DFT results

## ordered Ni3Ga0.5Al0.5 (P4/mmm), +2% (001) biaxial strain
GGA-PBEsol results
calculated band gap: 0.00 eV

## ordered Cd0.25Mg0.75Se (Amm2)
HSE06@PBE results
calculated band gap: 2.79 eV

## MnPbF6 (P4/mmm)
PBE+D3(BJ) results
calculated band gap: 0.00 eV

## ordered W0.25Mo0.75O3 (Pm), +1.2% (001) biaxial strain
rVV10 results
calculated band gap: 1.62 eV

## TaVCN (Pmm2), -1.5% uniaxial strain along [100]
r²SCAN results
calculated band gap: 0.00 eV

## wurtzite GaN
RPBE results
calculated band gap: 1.67 eV
experimental value: band gap = 3.39 eV (wurtzite, 298 K)

## Bi2SnPb (R3m)
HSEsol results
calculated band gap: 0.00 eV

## VNbTaC2 (R3m), +2.25% strain along [0001], no Poisson relaxation
r²SCAN results
calculated band gap: 0.00 eV